With DFT-r2SCAN, we obtain for a Ga atom (bonded to 4 O; 3.46 Å from the defect) at an O vacancy holding one H (charge +1; as H on metal; the missing O was bonded to 3 Ga; nearest metals Ga at 1.7 Å, Ga at 1.8 Å, Ga at 2.6 Å, Ga at 3.3 Å and Ga at 3.4 Å) in amorphous Ga-Zn oxide (Ga:Zn = 5:1) (remark: such values missed their lab check; a learned potential made the glass; includes a lasting rearrangement of the glass) a quadrupole coupling C_Q of ⁷¹Ga of -13.3 MHz and a field-gradient asymmetry η of 0.45.